DFT results

SrYAuS$_{3}$ (P2$_{1}$/m) by DFT-HSE06 => average distance from S to its 5 nearest neighbors 2.835 angstrom